We ran transition-state theory with Eckart tunneling on ωB97M-V//ωB97X-D3(BJ) on gas-phase protolytic ligand exchange between Ti(CH3)Cl3 and CH3CH(CH3)OH forming Ti(CH3CH(CH3)O)(CH3)Cl2 and HCl (remark: this method missed its lab check on rates) and found that its log10 of the reaction probability per collision (100 °C, high-pressure limit) is -7.5, its log10 of the reaction probability per collision (200 °C, high-pressure limit) is -7.3, its log10 of the reaction probability per collision (300 °C, high-pressure limit) is -7.1 and its log10 of the reaction probability per collision (400 °C, high-pressure limit) is -7.0.
We ran HISS on interstitial F in amorphous In-Zn oxide (In:Zn = 1:5) (mean over sites) (remark: a learned potential made the glass; not checked against measurements; a lower hop is often missed; one hop doesn't show how mobile it is) and found that its lowest single-hop barrier (charge -1, F moves to another place) is 1.05 eV.
When the gas-phase dissociative electron attachment e⁻ + AlMe2(dmae) → AlMe(dmae)⁻ + CH3 (dmae: 2-dimethylaminoethoxo) is calculated with CCSD(T)//ωB97X-D3(BJ) (remark: not checked against measurements), the thermochemical threshold energy at 0 K is 3.30 eV.
We ran r2SCAN on S on O's site next to Zr on Si's site in alpha-quartz SiO2 [P3221] (net spin 0 μB at charge 0 and 1 μB at charge -1) and found that its mass-weighted displacement ΔQ between the charge states (0/-1) is 5.07 amu^½ Å and its largest displacement of an atom between the charge states (0/-1) is 0.37 Å.
When the La_Zr–H_i complex in ordered Hf0.5Zr0.5O2 [Pc, no. 7] (spin-1/2 center of approximate C1 symmetry in the +1 charge state, polar o-phase, Hf and Zr ordered on alternate (001) planes) is calculated with DD-PBE0 on HSE06 geometries (remark: a lower, rearranged state exists), the net spin on all the H atoms is 0.00 electrons, the net spin on all the Hf atoms is 0.00 electrons, the net spin on all the La atoms is 0.03 electrons, the net spin on all the O atoms is 0.99 electrons and the net spin on all the Zr atoms is -0.02 electrons.
When gaseous MoO(OH)Cl2F is calculated with ωB97X-D3(BJ), the dipole moment is 2.74 D.
We ran r2SCAN on a Co_Si center in sinoite (disilicon dinitride oxide) (total spin moment of 4 μB in the -1 charge state and 3 μB in the -2 charge state) (remark: such values missed their lab check) and found that its relaxation energy (charge -1, from the geometry of charge -2) is 0.69 eV, its Huang Rhys factor (charge -1, from the geometry of charge -2) is 10, its effective phonon energy (charge -1, along the -1/-2 configuration coordinate) is 53 meV, its relaxation energy (charge -2, from the geometry of charge -1) is 0.68 eV, its Huang Rhys factor (charge -2, from the geometry of charge -1) is 10 and its effective phonon energy (charge -2, along the -1/-2 configuration coordinate) is 51 meV.
We ran optB88-vdW//rev-vdW-DF2 on Ni(EtCp)2 adsorbed on Ni/Si-terminated NiSi(111) precovered with 1.3 (EtCp) per nm² (surface cell area 1.54 nm²) (remark: the same calculation in rev-vdW-DF2 missed its lab check on clean surfaces) and found that its adsorption energy (negative if bound) is -2.28 eV and its change in adsorption energy from the clean surface (positive if weaker) is -0.07 eV.